RbCdSbBr2Cl4 (C2) | DFT-PBEsol | shear modulus (VRH average) 4.47 GPa | Young's modulus E in the Hill approximation 12.05 GPa | max. Γ phonon freq. (computed cell) 229.7 1/cm | mixing energy relative to RbCdSbCl6 and RbCdSbBr6 in the P312 structure -0.437 meV per atom | Poisson's ratio (Hill) 0.348 | vL (polycrystal) 2.376 km/s
BaGeAs2O8 (C2/m), (001) in-plane biaxial strain of +1%, no out-of-plane cell relaxation | vdW-DF3-opt2 | calculated band gap Eg 2.96 eV
LiRhS2 (P-3m1) | PET-MAD-S 1.6 (machine-learned potential) (remark: without LO-TO splitting) | highest optical phonon frequency at Γ 354 1/cm
ZnAlBS4 (I-4) | DFT-HSE06 | conduction-band effective mass 0.52 m_e